{"formula": "TiTa2Nb2N5", "sg": "No. 12", "xc": "DFT-PBE", "ΔE_f [eV/atom]": -1.14}
{"formula": "Al2CoNi", "sg": "No. 123", "xc": "DFT (LDA)", "ΔE_f [eV/atom]": -0.69}